Calculated properties

Task: estimate the DFT-r2SCAN result for oxygen vacancy with 2 incorporated fluorine atoms near the interface of amorphous HfO2 on amorphous SiO2 (2.7 Å from interface 1 on the amorphous HfO2 side) (remark: one site in one model; shallow levels aren't counted; includes a wider rearrangement of the stack).
Answer: stable charge state at the VBM of amorphous HfO2 2 e and thermodynamically stable charge state for E_F at the a-HfO2 CBM 0.00 e